Q: What does SevenNet-0 (machine-learned potential) give for Sc2Ti3N4 in P-3m1?
A: The softest optical mode frequency at q = 0 (negative if unstable) is 92.34 cm-1.

Task: estimate the PBEsol result for Mo2CrMn in Fm-3m.
Answer: softest optical mode frequency at q = 0 (negative if unstable) 141.7 cm-1

Task: estimate the HSE06 result for Nb2MoPt in P4/mmm.
Answer: softest optical mode frequency at q = 0 (negative if unstable) 112.6 cm-1

Q: What does GAM give for MnNi3S4 in P-43m?
A: The softest optical mode frequency at q = 0 (negative if unstable) is 122.8 cm-1.

Task: estimate the PBEsol result for AuCu3 in P4/nmm.
Answer: softest optical mode frequency at q = 0 (negative if unstable) 61.33 cm-1, 589 nm reflectivity 69.56 %, extinction coefficient at 589 nm 3.440 and extinction coefficient at 193 nm 1.522

Q: What does LDA give for Ga4AsBi3 in P-43m?
A: The softest optical mode frequency at q = 0 (negative if unstable) is 36.11 cm-1.

Q: What does BLYP+D3(BJ) give for AgAu3Al4O8 in R-3m?
A: The softest optical mode frequency at q = 0 (negative if unstable) is 84.65 cm-1.

Task: estimate the SevenNet-l3i5 (machine-learned potential) result for MoCo7 in P-6m2.
Answer: softest optical mode frequency at q = 0 (negative if unstable) 87.04 cm-1